DFT results

With DFT (PBEsol), we obtain for Bi3Ba2KO9 [P-3m1] a density of 7.541 g/cm³, a mean distance to the nearest neighbour of 2.306 Å, a lattice constant a of 6.082 Å, a lattice constant c of 7.455 Å and a mean distance from the Bi site to its 6 nearest neighbours of 2.153 Å.

Calculations on ordered PbHf0.5Ti0.5O3 [P4/mmm] with DFT (PBEsol) yield a density of 9.410 g/cm³, a mean distance to the nearest neighbour of 2.137 Å, a lattice constant a of 4.035 Å, a lattice constant c of 7.985 Å and a mean distance from the Ti site to its 6 nearest neighbours of 1.982 Å.

With DFT (PBEsol), we obtain for TaAlPb2O6 [P4/mmm] a density of 9.814 g/cm³, a mean distance to the nearest neighbour of 2.082 Å, a lattice constant a of 3.944 Å, a lattice constant c of 7.814 Å and a mean distance from the Pb site to its 12 nearest neighbours of 2.788 Å.

Calculations on Pb2Pt [P31m] with r2SCAN+D3(BJ) yield a density of 13.32 g/cm³, a mean distance to the nearest neighbour of 2.814 Å, a lattice constant a of 6.584 Å, a lattice constant c of 6.072 Å and a mean distance from the Pb site to its 3 nearest neighbours of 2.828 Å.

Calculations on VTiGe2Si2 [F222] with DFT (PBEsol) yield a density of 5.927 g/cm³, a mean distance to the nearest neighbour of 2.536 Å, a lattice constant a of 4.780 Å, a lattice constant b of 8.245 Å, a lattice constant c of 8.537 Å and a mean distance from the V site to its 10 nearest neighbours of 2.672 Å.

With DFT (PBE), we obtain for γ-tin nitride a density of 7.167 g/cm³, a mean distance to the nearest neighbour of 2.147 Å, a lattice constant a of 9.142 Å and a mean distance from the Sn site to its first shell of neighbours of 2.185 Å. In experiments on it, the density is 7.42 g/cm³ (γ, spinel) and a = 9.037 Å (γ, spinel).

Calculations on tetragonal strontium stannate with DFT (PBEsol) yield a density of 6.367 g/cm³, a mean distance to the nearest neighbour of 2.162 Å, a lattice constant a of 5.670 Å, a lattice constant c of 8.254 Å and a mean distance from the Sn site to its 6 nearest neighbours of 2.059 Å. As measured, SrSnO3 (perovskite, Pnma) has a density of 6.434 g/cm³ (from unit-cell volume).

Calculations on Al4Au3Ag3La2 [Amm2] with DFT (PBE) yield a density of 8.847 g/cm³, a mean distance to the nearest neighbour of 2.794 Å, a lattice constant a of 8.997 Å, a lattice constant b of 5.462 Å, a lattice constant c of 9.932 Å and a mean distance from the Au site to its first shell of neighbours of 2.813 Å.

With DFT (PBEsol), we obtain for TiTaBa2O6 [Fm-3m] a density of 7.554 g/cm³, a mean distance to the nearest neighbour of 2.186 Å, a lattice constant a of 8.078 Å and a mean distance from the Ta site to its 6 nearest neighbours of 2.019 Å.

Calculations on rock-salt SnSb [Fm-3m] (+2% biaxial strain in the (001) plane) with DFT (r2SCAN) yield a density of 6.657 g/cm³, a mean distance to the nearest neighbour of 3.057 Å, a shortest distance from Sb to its first shell of neighbours of 3.057 Å, a longest distance from Sb to its first shell of neighbours of 3.132 Å and a strain normal to the (001) plane of -0.431 %. In experiments on unstrained SnSb (B1, Fm-3m), the density is 6.94 g/cm³.

With DFT (PBEsol), we obtain for W3NbO8 [Cm] a density of 8.703 g/cm³, a mean distance to the nearest neighbour of 1.936 Å, a lattice constant a of 12.04 Å, a lattice constant b of 3.997 Å, a lattice constant c of 6.565 Å and a β of the conventional cell of 111.1 °.

Calculations on PtGe4 [P4/nbm] with DFT (PBEsol) yield a density of 9.163 g/cm³, a mean distance to the nearest neighbour of 2.593 Å, a lattice constant a of 6.016 Å, a lattice constant c of 4.864 Å and a mean distance from the Ge site to its 13 nearest neighbours of 2.989 Å.